DFT results

r²SCAN predicts that KNbSe3 (R3m) (at 1.5 GPa) has a (V − V0)/V0 of -3.347 %.
GGA-PBEsol predicts that Sr2GeMnO6 (P-3m1) (at 3 GPa) (remark: not the ground state) has a (V − V0)/V0 of -2.974 %.
GGA-PBEsol gives InAlO3 (#194) (P = 3 GPa) a (V − V0)/V0 of -1.463 %.
GGA-PBEsol predicts that tantalum pentoxide (#139) (P = 10 GPa) has a (V − V0)/V0 of -6.141 %.
PBE+D3(BJ) predicts that Sn2PtSe6 (P-3m1) (at 6 GPa) has a (V − V0)/V0 of -10.00 %.
r²SCAN predicts that Hf3Nb2N5 (#166) (P = 6 GPa) has a (V − V0)/V0 of -1.902 %.
PBE+D3(BJ) gives MoReS4 (P-6m2) (at 2 GPa) a (V − V0)/V0 of -3.439 %.
GGA-PBEsol gives HfTi2NiSi4 (#6) (P = 20 GPa) a (V − V0)/V0 of -12.18 %.
GGA-PBEsol predicts that Ti7C3N4 (#107) (P = 4.5 GPa) has a (V − V0)/V0 of -1.518 %.
GGA-PBEsol gives Ni2SeO (#123) (P = 5 GPa) a (V − V0)/V0 of -3.099 %.
GGA-PBEsol gives Cd2ZnTe3 (#119) (P = 3 GPa) a (V − V0)/V0 of -5.731 %.
r²SCAN predicts that CoPt2NiSi2 (#160) (P = 5 GPa) has a (V − V0)/V0 of -2.382 %.
GGA-PBEsol predicts that HfNbO4 (#115) (P = 10 GPa) has a (V − V0)/V0 of -4.274 %.
GGA-PBE predicts that Pb2NCl (#166) (P = 2 GPa) has a (V − V0)/V0 of -3.454 %.
GGA-PBEsol predicts that GaAl3B2N6 (#156) (P = 12 GPa) has a (V − V0)/V0 of -4.765 %.
GGA-PBE gives La2ZnTi3O10 (#119) (P = 8 GPa) a (V − V0)/V0 of -5.507 %.
GGA-PBE gives KGeAsCl2 (#187) (P = 3 GPa) a (V − V0)/V0 of -9.290 %.
r²SCAN predicts that Ag2CuSn (#187) (P = 8 GPa) has a (V − V0)/V0 of -7.282 %.
rVV10 predicts that AlB3N4 (#160) (P = 1 GPa) has a (V − V0)/V0 of -3.051 %.
GGA-PBEsol gives AgCu2Al (#156) (P = 2.5 GPa) a (V − V0)/V0 of -1.743 %.
GGA-PBEsol gives hexagonal molybdenum phosphide (P = 5 GPa) a (V − V0)/V0 of -2.031 %.
rev-vdW-DF2 predicts that CrPCl (#187) (P = 6 GPa) has a (V − V0)/V0 of -12.93 %.
GGA-PBE gives Pt2In3Ga (#115) (P = 3 GPa) a (V − V0)/V0 of -2.874 %.
GGA-PBE gives BaLa3Sb3S (#187) (P = 3 GPa) a (V − V0)/V0 of -6.501 %.